{"compound": "a single Mo adatom on Mo(110) with Mn in a quarter of its top layer", "method": "DFT (PBEsol)", "remark": "the added element's arrangement is assumed", "distance to the nearest Mo atom (at the easiest hop's saddle) [Å]": 2.28, "height above the clean surface's outermost atom (at the easiest hop's saddle) [Å]": 1.79, "Bader charge (at the easiest hop's saddle) [e]": -0.06, "magnitude of its Hirshfeld spin moment (at the easiest hop's saddle) [μB]": 0.05}